At the HSE06 level, GeCO<sub>4</sub> (I-4) shows a ρ<sub>calc</sub> of 3.700 g/cc, a mean nearest-neighbour (NN) spacing of 1.445 Å, a unit-cell edge length a of 4.476 Å, a lattice parameter c of 6.660 Å and an average distance from the C site to its 4 nearest neighbors of 1.384 Å.
According to r²SCAN, Re3TiS4Te4 (R3m) has a ρ<sub>calc</sub> of 7.682 g/cc, a mean nearest-neighbour (NN) spacing of 2.473 Å, a unit-cell edge length a of 7.026 Å, a lattice parameter c of 18.89 Å and an average distance from the Ti site to its 6 nearest neighbors of 2.607 Å.
According to rVV10, C<sub>10</sub>H<sub>12</sub>N<sub>2</sub>S<sub>4</sub> (P-1) has a ρ<sub>calc</sub> of 1.557 g/cc, a mean nearest-neighbour (NN) spacing of 1.210 Å, a unit-cell edge length a of 5.648 Å, a unit-cell parameter b of 7.357 Å, a lattice parameter c of 8.216 Å and a mean distance between the S site and its first-shell neighbors of 1.767 Å.
At the r²SCAN+D3(BJ) level, C8H6I4 (P-1) shows a ρ<sub>calc</sub> of 3.347 g/cc, a mean nearest-neighbour (NN) spacing of 1.390 Å, a unit-cell edge length a of 4.441 Å, a unit-cell parameter b of 7.737 Å, a lattice parameter c of 9.257 Å and a mean distance between the I site and its first-shell neighbors of 2.153 Å.